First-principles data

compound  space group  case  measured  method  remark  result
strontium silver selenide SrAg2Se2  P-3m1  -  -  PET-OMat-S (machine-learned potential)  -  bulk modulus 49 GPa
η-Hf3N2  R-3m  -  -  OFR2  -  average volume per atom 13.6 Å³/atom
niobium monoxide (NbO)  Pm-3m  pressure: 5 GPa  NbO (NaCl type, Pm-3m) at ambient pressure: band gap 0 eV (a metal, no gap)  HSE03  -  calculated electronic band gap 0.00 eV
lanthanum cobalt lead silicide La2Co2PbSi  P4mm  -  -  DFT-r2SCAN  -  ρ 7.561 g cm⁻³; average distance from each atom to its closest neighbor 2.699 Å; a-axis length 4.487 Å; cell length c 6.881 Å; mean distance between the lead site and the 4 closest atoms 2.739 Å
platinum nickel silicide PtNi2Si2  P4/mbm  -  -  OFR2  doubtful: it includes the strain energy of another functional's geometry  formation energy -0.48 eV atom⁻¹
manganese mercury telluride Mn3HgTe4  P1  uniaxially strained by -1.5% along [010]  -  DFT-r2SCAN  -  net spin moment 0.00 μ_B/atom
Ge2Sn5Si  Cmm2  +3% equibiaxial strain in (001)  -  SevenNet-0 (machine-learned potential)  -  strain energy per atom 10.97 meV per atom; mean in-plane stress σ_∥ (positive = tensile) 1.706 GPa
CrB-type yttrium monosilicide  -  uniaxially strained by -4.5% along [010]  -  DFT-PBEsol  -  density of electronic states g(E) within roughly 0.2 eV on either side of the Fermi level 0.520 states/eV per atom; mean Fermi velocity ⟨v_F⟩ 4.404 10⁵ m/s; strain energy per atom 30.48 meV per atom; axial stress under uniaxial loading (tensile positive) -10.61 GPa
copper indium tin sulfide CuInSnS4  I-4  -  -  DFT-PBEsol  -  average electron effective mass 0.13 mₑ
Hf3GeO8  Pmmm  -  -  rev-vdW-DF2  -  average volume per atom 11.8 Å³/atom
magnesium tantalum nitride Mg2TaN3  C2/c  -  -  DD-r²SCANH  -  calculated electronic band gap 3.17 eV
PdCd intermetallic  Pm-3m  at the lattice parameters of PdIn  -  HSEsol  without LO-TO splitting  highest Γ-point phonon frequency 161 cm-1
titanium nickel germanide TiNiGe  Pnma  +1.5% biaxial strain parallel to (001), zero out-of-plane strain  -  AM05  -  strain energy per atom 7.010 meV per atom; mean in-plane stress σ_∥ (positive = tensile) 5.428 GPa
Co2Cu2Al intermetallic  I4/mmm  -  -  PET-OMat-S (machine-learned potential)  -  frequency of the lowest Γ-point optical mode (negative values denote imaginary frequencies) 163.2 cm-1
Hg4S3Te  Pmn21  -  -  PET-MAD-S 1.6 (machine-learned potential)  -  θ_D from the mean sound velocity 146.5 K
PtAu2Zn intermetallic  I-4m2  -  -  DFT-r2SCAN  -  average volume per atom 16.0 Å³/atom
Ti2MoRu intermetallic  Fm-3m  -  -  DFT-r2SCAN  -  frequency of the lowest Γ-point optical mode (negative values denote imaginary frequencies) 180.3 cm-1
Cd3ZnS3Te  P3m1  +3% biaxial strain in the (0001) plane  -  Stillinger-Weber (force field)  without LO-TO splitting  highest Γ-point phonon frequency 438 cm-1
iron tantalum selenide FeTaSe3  P21/m  -  -  DFT (LDA)  not the ground state  calculated electronic band gap 0.00 eV
tungsten ruthenium silicide WRu3Si4  R3  -  -  DFT-r2SCAN  without LO-TO splitting  highest Γ-point phonon frequency 434 cm-1
CaSr2SbBr2Cl  P4/mmm  -  -  DFT-PBEsol  -  total (electronic + ionic) dielectric constant 16.0
La2SH4  R-3m  -  -  DFT-r2SCAN  doubtful  average electron effective mass 0.84 mₑ
TiCuAl  Imma  -  -  MACE-MPA-0 (machine-learned potential)  -  bulk modulus 121 GPa
Cr3Ge  Pm-3n  -1.5% biaxial strain in the (111) plane  -  DFT-r2SCAN  -  density of electronic states g(E) within roughly 0.2 eV on either side of the Fermi level 0.720 states/eV per atom; strain energy per atom 8.049 meV per atom; mean in-plane stress σ_∥ (positive = tensile) -7.518 GPa
Zn4Hg2S5Se  R3m  -  -  DFT-PBEsol  -  frequency of the lowest Γ-point optical mode (negative values denote imaginary frequencies) 21.79 cm-1
hexagonal tungsten carbide  P-6m2  +3% biaxial strain parallel to (11-20), zero out-of-plane strain  unstrained WC (P-6m2): band gap 0 eV (a metal, no gap)  LDA (VWN)  -  calculated electronic band gap 0.00 eV
molybdenum disilicide (MoSi2)  P4/mmm  at the lattice parameters of MoAl2  -  HISS  -  calculated electronic band gap 0.00 eV
AlGa3SbP3  Pm  -  -  DFT-HSE06  -  calculated minimum direct energy gap 0.992 eV; direction-averaged hole mass m_h (harmonic mean) 0.217 mₑ
AlCdNO  Pmc21  at the lattice parameters of ZnAlNO  -  DFT-PBEsol  without LO-TO splitting  highest Γ-point phonon frequency 916 cm-1
CaSrBaB2O6  Cm  -  -  DFT-HSE06  doubtful: it includes the strain energy of another functional's geometry  enthalpy of mixing ΔH_mix from the C2/m end members Ba2CaB2O6 and Sr2CaB2O6 9.452 meV per atom
TiZrInGa intermetallic  P4mm  -  -  SevenNet-l3i5 (machine-learned potential)  doubtful: it relaxed to a cell whose proportions differ from the given one's by over 8%; without LO-TO splitting  highest Γ-point phonon frequency 195 cm-1
Ge13C  I-4m2  +1% equibiaxial strain in (001)  -  AM05  -  density of electronic states g(E) within roughly 0.4 eV on either side of the Fermi level 0.090 states/eV per atom